{"formula": "RbNaH2O2", "sg": "Pm", "case": "P substituting for O (5-fold site), under +1% of biaxial strain in the (001) plane (on the ordered crystal's own axes), 1 in 12", "xc": "PBE", "energy of substitution [eV]": 4.22}
{"formula": "TiGeSi", "sg": "C2/c", "case": "(010) slab, 12.5 Å slab", "xc": "MACE-MPA-0 (machine-learned potential)", "specific surface energy [J/m^2]": 1.45}